Calculated properties

r²SCAN predicts that H_i in Mo-Al compound Mo3Al (#223) (alternative low-energy site, H coordinated by 4 Mo, 1.75 Å from the nearest ideal Mo position) has a minimum H-Mo distance of 1.82 Å.
r²SCAN gives H migration by the interstitial mechanism in Mo2C (Pbcn) (at the highest saddle for diffusion in three dimensions, H next to 4 Mo and 3 C) a minimum H-Mo distance of 1.75 Å, a minimum H-C distance of 2.05 Å, a distance from H to the nearest ideal Mo lattice site of 1.71 Å and a H hop length of 2.67 Å.
r²SCAN predicts that H solute at a symmetric Σ11 (113)/[1-10] tilt boundary in BCC Mo (solute in interstitial positions, 3.04 per nm² of boundary area) has a shortest H–Mo interatomic distance of 2.05 Å, a Bader-analysis charge state of the hydrogen solute (negative = electrons gained) of -0.45 e and a normal expansion relative to the clean grain boundary of 0.01 Å.